{"formula": "indium gallium oxide (amorphous, 2 In per 1 Ga)", "case": "In atom (bonded to 6 O; 2.75 Å from the defect) at an O vacancy (charge +2; the missing O was bonded to 4 In; nearest metals In at 1.8 Å, In at 2.3 Å, In at 2.5 Å, In at 2.8 Å and Ga at 3.5 Å)", "xc": "LAK on r2SCAN geometries", "remark": "such values missed their lab check, which had only other elements; a learned potential made the glass; includes a lasting rearrangement of the glass", "quadrupole coupling C_Q of ¹¹⁵In [MHz]": 144}
{"formula": "indium zinc oxide (amorphous, 2 In per 1 Zn)", "case": "In atom (bonded to 6 O at 2.04 to 2.35 Å), quenched, defect-free, sample ID 6", "xc": "r²SCAN", "remark": "such values missed their lab check, which had only other elements; a learned potential made the glass", "quadrupole coupling C_Q of ¹¹⁵In [MHz]": -328, "field-gradient asymmetry η": 0.16}